| Formula | Space group | System | Method | Mean distance to the nearest neighbour [Å] | Shortest distance from Li to its first shell of neighbours [Å] | Longest distance from Li to its first shell of neighbours [Å] |
|---|---|---|---|---|---|---|
| orthorhombic Ag3LiS2 | Ibam, #72 | +1.5% strain along [100], no Poisson relaxation | GGA-PBEsol | 2.361 | 2.436 | 2.436 |